{"compound": "low-density amorphous structure of InGaZnO4 at 5.24 grams per cubic centimetre", "system": "Zn atom (bonded to 4 O; 3.73 Å from the defect) at an O vacancy (charge 0; the missing O was bonded to 2 In and 1 Ga; nearest metals In at 2.4 Å, In at 2.5 Å, Ga at 3.1 Å, Ga at 3.4 Å and In at 3.5 Å)", "method": "HSE06 on r2SCAN geometries", "remark": "such values missed their lab check; a learned potential made the glass", "⁶⁷Zn NQCC (C_Q) [MHz]": 29.7}